Calculated properties

Task: estimate the TASK result for a missing oxygen atom near the interface of o-Hf0.5Zr0.5O2(100) on a-SiO2 (1.8 Å into the orthorhombic Hf0.5Zr0.5O2 from interface 2, at a site bonded to 1 Hf + 2 Zr) (remark: one site in one model; the same calculation in HSE06 missed its lab check).
Answer: trap energy above the o-Hf0.5Zr0.5O2 valence band maximum, +1/0 transition 3.63 eV and trap energy above the o-Hf0.5Zr0.5O2 valence band maximum, 0/-2 transition 4.52 eV